Computed values

With DFT (PBEsol), we obtain for rhombohedral PdAuSn6 in R-3, rhombohedral a formation energy of -0.17 eV/atom.

Calculations on trigonal Ge3Si2C in P3m1, trigonal with hybrid DFT (HSE06) (remark: doubtful: it includes the strain energy of another functional's geometry) yield a formation energy of 0.42 eV/atom.

With PET-OMat-S (machine-learned potential), we obtain for rhombohedral Y2MnCo3 in R-3m, rhombohedral a formation energy of -0.16 eV/atom.

With optB86b-vdW, we obtain for Sc2IrCu in Fm-3m a formation energy of -0.73 eV/atom.

Calculations on tetragonal MgCuZn2Se4 in I-42m, tetragonal with DFT (PBEsol) yield a formation energy of -0.60 eV/atom.

Calculations on cubic ZrIrCuIn in F-43m, cubic with hybrid DFT (HSE06) (remark: doubtful: it includes the strain energy of another functional's geometry) yield a formation energy of -0.56 eV/atom.

With PET-OMAD-S (machine-learned potential), we obtain for rhombohedral TiTa2GeC4 in R3m, rhombohedral a formation energy of -0.22 eV/atom.

With DFT-LDA, we obtain for CaY2Au2AgIn3 in Imm2 (remark: doubtful: it includes the strain energy of another functional's geometry) a formation energy of -0.70 eV/atom.

Calculations on Al7As4Sb3 in R3 with SevenNet-l3i5 (machine-learned potential) yield a formation energy of -0.33 eV/atom.

With hybrid DFT (HSE06), we obtain for rhombohedral CuAlSe2 in R3m, rhombohedral (remark: doubtful: it includes the strain energy of another functional's geometry) a formation energy of -0.71 eV/atom.

With PET-OMAD-S (machine-learned potential), we obtain for tetragonal Zn2InSn2 in I4/mmm, tetragonal a formation energy of 0.08 eV/atom.

With RPA@r2SCAN, we obtain for tetragonal NaCaIrH6 in P42/mmc, tetragonal a formation energy of -0.55 eV/atom.